Computed values

- Mg2Si in Pnma, Al substituting for Si, 1 in 16: PET-OMAD-S (machine-learned potential) substitution energy E_sub 0.91 eV
- Ga2Al5P4As3 in P1: vdW-DF2 computed widest band gap in the vicinity of the Fermi level 1.693 eV, computed HOMO-LUMO gap 1.693 eV
- GaAl6As6Sb in Cm: r2SCAN computed widest band gap in the vicinity of the Fermi level 1.364 eV, computed HOMO-LUMO gap 1.364 eV
- FeAuSb4(110) surface in P2/m, d_slab = 9.4 Å: PBEsol WF 4.56 eV
- MgBiO3 in R-3, (11-20) surface, 8.4 Å film: HISS+SOC ionization potential (IP) 7.03 eV
- TiMn2Pt3(010) surface in Cmmm, d_slab = 5.9 Å: LDA (remark: not the ground state) net magnetization 1.27 μB per atom
- Cu2SnSSe2(110) surface in Cmc21, d_slab = 17.6 Å: HSE06 computed bandgap 0.87 eV
- AgBr3(11-20) surface in R-3m, d_slab = 4.2 Å: PET-OMat-S+D3(BJ) (machine-learned potential) surface energy 0.16 J/m2
- Ca2LaRuO6 in R-3, Fe_Ru, substituted fraction x = 1/4: PBEsol (remark: doubtful: the moment doesn't fit the electron count, so bands are partly filled on this k-mesh) reflectance (589 nm) 29.03 %, n(589 nm) 3.042, optical extinction coefficient at a wavelength of 589 nm 0.899, n(193 nm) 2.155, optical extinction coefficient at a wavelength of 193 nm 1.230
- YHBrI in R3m, sheet, 2 layers: r²SCAN+D3(BJ) (remark: doubtful) ionization potential (IP) 6.57 eV
- TaMo3S4Se4, N_S (site 2 of 4) in a sheet, substituted fraction x = 1/12: HSE06 DOS near EF (about ±0.4 eV) 0.142 states/eV per atom
- KAuCl4 in P21/c, Mg_Au (site 1 of 2), substituted fraction x = 1/4: PBEsol total magnetization of the cell 1 Bohr magnetons, largest local magnetic moment (spin contribution) 0.406 Bohr magnetons
- Au6Ag in P4/mmm, Zn_Ag, substituted fraction x = 1/4: PBEsol DOS near EF (about ±0.4 eV) 0.258 states/eV per atom
- CsHgFCl2(010) surface in P21/m, d_slab = 11.2 Å: sX-LDA electron affinity χ 3.48 eV
- Ca3ZnAl3Sn2 in P31m, neutral V_Al, 27 atoms per supercell: HSE06 DOS near EF (about ±0.4 eV) 0.230 states/eV per atom
- Mg3Pt7(100) surface in C2/m, d_slab = 6.9 Å: PBEsol surface energy 1.64 J/m2
- TiWAs2 in Pmc21: MGGAC DOS near EF (about ±0.4 eV) 0.395 states/eV per atom
- Hf5TaFe4 in P4/mmm: r2SCAN DOS near EF (about ±0.2 eV) 0.421 states/eV per atom
- Nb3S4 in P63/m, B_S (6-fold site), substituted fraction x = 1/16: PBEsol DOS near EF (about ±0.4 eV) 0.411 states/eV per atom
- Au4Al(010) surface in Cmmm, d_slab = 9.7 Å: r2SCAN computed bandgap 0.00 eV; vs experiment: bulk Au4Al (cubic): band gap 0 eV (metallic, no gap)
- Ti3AuH3 in Pm-3n, Sb_Au, substituted fraction x = 1/4: PBEsol+SOC DOS near EF (about ±0.4 eV) 0.555 states/eV per atom
- Sc4AsTe3(100) surface in I4/mmm, d_slab = 5.7 Å: r2SCAN DOS near EF (about ±0.2 eV) 0.696 states/eV per atom
- SnGe7 in C2/m: HISS DOS near EF (about ±0.4 eV) 0.010 states/eV per atom
- MnPtAl(11-20) surface in P63/mmc, d_slab = 6.4 Å: r2SCAN (remark: doubtful: it includes the strain energy of another functional's geometry) surface energy 1.67 J/m2
- CaAu2AgAl2 in P-3m1: PBEsol atomic volume 19.1 Å^3/atom
- NiAs-type ScTe in P63/mmc, Ag substituting for Sc, 1 in 18: r2SCAN (remark: doubtful: it includes the strain energy of another functional's geometry) substitution energy E_sub 1.44 eV
- Sc2ZrPd in P4/mmm: PBEsol elastic stiffness coefficient c13 69.97 GPa, elastic stiffness coefficient c33 114.6 GPa, elastic stiffness coefficient c44 53.89 GPa, polycrystalline Poisson's ratio ν (Hill average) 0.299, polycrystalline P-wave velocity 4.992 km s⁻¹, transverse acoustic velocity vT in polycrystalline form 2.675 km s⁻¹
- Sr3Ca5 in Cmmm, Y_Sr (next to 10 Ca and 2 Sr), 8.33% Y-doped: PBEsol DOS near EF (about ±0.4 eV) 1.334 states/eV per atom
- Sc6Au5Ag in Cmmm: PBEsol Debye characteristic temperature from elastic data 241.1 K
- Zr4TaN4(001) surface in I4/m, d_slab = 4.6 Å: r²SCAN+SOC DOS near EF (about ±0.2 eV) 0.442 states/eV per atom
- LaAu4ZnAl2 in R-3m: MS1 DOS near EF (about ±0.4 eV) 0.383 states/eV per atom
- Hf3ZrV4C6N2 in Pm: r2SCAN heat of formation -1.01 eV/atom